rhombohedral PbSb₂P₆O₂₂ (space group R3̄, no. 148) by r2SCAN+rVV10 => shear modulus 43 GPa, Young's modulus 104 GPa